Computed values

At the GGA-PBE level, triclinic MgZn₃Si₄N₈ in P1 shows an avg. distance from Zn to its 4 NNs of 2.071 Å.
At the GGA-PBE level, ZnCd3S2Se2 in Fmm2 shows an avg. distance from Zn to its 4 NNs of 2.433 Å.
According to GGA-PBEsol, monoclinic Zn₈S₆SeTe in Cm has an avg. distance from Zn to its 4 NNs of 2.377 Å.
According to GGA-PBE, monoclinic Cd₂Mg₃ZnO₆ (cadmium magnesium zinc oxide) in Cm has an avg. distance from Zn to its 4 NNs of 2.039 Å and an avg. distance from Mg to its 4 NNs of 2.003 Å.
According to r²SCAN, triclinic Zn₂CdSSe₂ in P1 has an avg. distance from Zn to its 4 NNs of 2.426 Å.
At the r²SCAN level, orthorhombic MgCdZnHgTe₄ in Aem2 shows an avg. distance from Zn to its 4 NNs of 2.658 Å.
According to GGA-PBE, monoclinic MgZn₅GaAl₃O₁₂ in Cm has an avg. distance from Zn to its 4 NNs of 1.976 Å and an avg. distance from Mg to its 4 NNs of 1.960 Å.
According to r²SCAN, monoclinic CdHgBeZnS₄ in Cm has an avg. distance from Zn to its 4 NNs of 2.393 Å and an avg. distance from Be to its 4 NNs of 2.202 Å.
At the GGA-PBE level, monoclinic MgZnO₂ (magnesium zinc oxide) in Cm shows an avg. distance from Zn to its 4 NNs of 2.010 Å and an avg. distance from Mg to its 4 NNs of 1.987 Å.
At the GGA-PBEsol level, monoclinic Cd₂MgZnSe₄ (cadmium magnesium zinc selenide) in Pm shows an avg. distance from Zn to its 4 NNs of 2.469 Å and an avg. distance from Mg to its 4 NNs of 2.554 Å.
At the GGA-PBEsol level, monoclinic zinc metasilicate in C2/m shows an avg. distance from Zn to its 4 NNs of 1.956 Å.
According to GGA-PBEsol, orthorhombic Zn₃CdAs₈ (zinc cadmium arsenide) in C222 has an avg. distance from Zn to its 4 NNs of 2.527 Å.
According to GGA-PBEsol, CdMg2ZnTe4 in Pm has an avg. distance from Zn to its 4 NNs of 2.661 Å and an avg. distance from Mg to its 4 NNs of 2.784 Å.
According to GGA-PBE, Zn2Cd6S3Se5 in Cm has an avg. distance from Zn to its 4 NNs of 2.506 Å.
At the r²SCAN level, MgZnCl4 in Pc shows an avg. distance from Zn to its 4 NNs of 2.274 Å and an avg. distance from Mg to its 4 NNs of 2.347 Å.
According to GGA-PBEsol, monoclinic Zn₃CdSe₂S₂ in Pm has an avg. distance from Zn to its 4 NNs of 2.401 Å and an avg. distance from Cd to its 4 NNs of 2.532 Å.
According to GGA-PBEsol, monoclinic Zn₄S₃Se in Cm has an avg. distance from Zn to its 4 NNs of 2.352 Å.
According to GGA-PBEsol, monoclinic MgZn₃CdO₅ (magnesium zinc cadmium oxide) in Cm has an avg. distance from Zn to its 4 NNs of 1.981 Å and an avg. distance from Cd to its 4 NNs of 2.186 Å.
According to GGA-PBEsol, orthorhombic ZnCd₃As₈ (zinc cadmium arsenide) in C222 has an avg. distance from Zn to its 4 NNs of 2.528 Å.
According to GGA-PBE, ZnSn2O3 in Cm has an avg. distance from Zn to its 4 NNs of 2.116 Å.
At the GGA-PBEsol level, monoclinic ZnCdSeS in Pm shows an avg. distance from Zn to its 4 NNs of 2.394 Å and an avg. distance from Cd to its 4 NNs of 2.574 Å.
According to r²SCAN, monoclinic Mg₃Cd₂Be₂ZnS₈ in P2 has an avg. distance from Zn to its 4 NNs of 2.376 Å and an avg. distance from Be to its 4 NNs of 2.160 Å.
According to GGA-PBE, monoclinic CdMgZnO₃ (cadmium magnesium zinc oxide) in Cm has an avg. distance from Zn to its 4 NNs of 2.034 Å and an avg. distance from Mg to its 4 NNs of 1.995 Å.
According to GGA-PBEsol, monoclinic MgZn₅O₆ (magnesium zinc oxide) in C2 has an avg. distance from Zn to its 4 NNs of 1.976 Å.